{"formula": "orthorhombic BiNbReO6(110) surface", "sg": "Pna21", "xc": "DFT-r2SCAN", "surface energy [J/m2]": 0.9}
{"formula": "Y4Sc5Zr2Rh9B16", "sg": "P-6m2", "xc": "the RPA on formation and cohesion (on r2SCAN's orbitals)", "cohesive energy by the RPA [eV per atom]": 6.09}
{"formula": "orthorhombic Cs4SrCdTe4(010) surface", "sg": "I222", "xc": "r2SCAN+rVV10", "surface energy [J/m2]": 0.2}
{"formula": "tetragonal RbN", "sg": "P4/nmm", "xc": "DFT-r2SCAN", "volume [Å³/atom]": 37}
{"formula": "triclinic Sr4Y2(Se2)(P2Se6)Se4", "sg": "P1", "xc": "DFT-r2SCAN", "formation energy [eV/atom]": -1.6}
{"formula": "Sc2MoO6", "sg": "Pc", "xc": "DFT-r2SCAN", "magnetic moment [μB/atom]": 0.0}
{"formula": "tetragonal CdFe2Te4", "sg": "I-4", "xc": "DFT-r2SCAN", "bulk modulus [GPa]": 25}
{"formula": "monoclinic TcAs4(010) surface", "sg": "Cc", "xc": "DFT-r2SCAN", "ionization potential [eV]": 4.9}